With GGA-PBEsol, we obtain for lithium manganese iron oxide (LiMn$_{3}$Fe$_{2}$O$_{8}$) (R3m, #160) (at p = 1.5 GPa) an a-axis length of 5.710 angstrom, a lattice parameter c of 13.93 angstrom, a density of 5.212 g cm⁻³, a mean distance to the closest neighbouring atom of 1.904 angstrom, a min. O–1NN distance of 1.892 angstrom and a maximum first-shell bond length around oxygen of 1.949 angstrom.
With GGA-PBE, we obtain for 4H-Si (+3% (11-20) biaxial strain, out-of-plane dimension fixed) a hole conductivity effective mass (directional harmonic mean) of 0.252 m0, a strain energy per atom of 23.85 meV atom⁻¹ and a mean biaxial stress (tension positive) of 5.930 GPa. When unstrained Si (Fd-3m) is measured, the hole mass is 0.56 m_e (averaged mass).
With GGA-PBEsol, we obtain for YAH (YAlO$_{3}$) a density of 4.656 g cm⁻³, a mean distance to the closest neighbouring atom of 1.932 angstrom, an a-axis length of 3.447 angstrom, a lattice parameter c of 11.36 angstrom and a minimum distance from Al to any other atom of 1.810 angstrom. Experimentally, it has a = 3.68, c = 10.52 Å ((1,0)-type). Experimentally, YAlO3 (orthorhombic perovskite, Pnma) has a density of 5.35 g/cm³.
With GGA-PBEsol, we obtain for Ni2Si (Pnma) a maximum first-shell bond length around nickel of 2.680 angstrom.